Calculated properties

formula	symmetry	case	functional	result
cubic Y2O3	-	substitutional silver on the yttrium site (Ag_Y), on the 8a site with 6 O neighbours at a mean 2.28 Å	HSE06 hybrid DFT	distance from the Ag atom to its nearest neighbour, O (charge -2) 2.49 Å; displacement of the Ag atom from the lattice site (charge -2) 0.08 Å
ZnInGaO4	R3m	silver in an interstitial position (Ag_i)	r2SCAN meta-GGA	distance from the Ag atom to its nearest neighbour, O (charge +3) 2.18 Å; distance from the Ag atom to its nearest neighbour, O (charge +2) 2.16 Å; distance from the Ag atom to its nearest neighbour, O (charge +1) 2.24 Å
monoclinic Ga2O3	-	silver in an interstitial position (Ag_i)	r2SCAN meta-GGA	distance from the Ag atom to its nearest neighbour, O (charge +3) 1.89 Å; distance from the Ag atom to its nearest neighbour, O (charge +2) 1.96 Å; distance from the Ag atom to its nearest neighbour, O (charge +1) 2.02 Å